Simulation summary

Compound; Symmetry; Theory; Colour CIELAB (L*); Colour CIELAB (a*); Colour CIELAB (b*); Colour CIELAB (C*)
LaRuIrP2; I-4m2, tetragonal; DFT-r2SCAN; 73; 2; 1; 2
CaYIn4; Pmmm, orthorhombic; DFT-r2SCAN; 83; 0.00; 3; 3
MoSi2-type Zr2Pd; -; DFT-r2SCAN; 83; 1; 2; 2
BaYPdS3; Cmcm; DFT-r2SCAN; 51; -3; -3; 4
Ti4ZnC2Sb; P-6m2, hexagonal; DFT-r2SCAN; 75; 5; 7; 9
ordered Zr0.5Ti0.5Ni; P21/m, monoclinic; DFT-r2SCAN; 79; -1; 1; 2
La5ScZn6; Immm, orthorhombic; DFT-r2SCAN; 82; -2; 1; 2
YMgZr; Pmmn, orthorhombic; DFT-r2SCAN; 84; -1; 2; 2